Calculated properties

formula; space group; case; theory; result
8H-silicon carbide; -; hole carriers; HSE06 + SOC; "Seebeck coefficient (1e+18 cm⁻³ doping, 900 K) 747 μV/K; Seebeck coefficient (1e+19 cm⁻³ doping, 900 K) 549 μV/K; Seebeck coefficient (1e+20 cm⁻³ doping, 900 K) 352 μV/K; Seebeck coefficient (1e+21 cm⁻³ doping, 900 K) 169 μV/K"
monoclinic Na3O6PdZn2; C2/m; -; HSE06; maximum absolute site-projected moment within O spheres 0.28 Bohr magnetons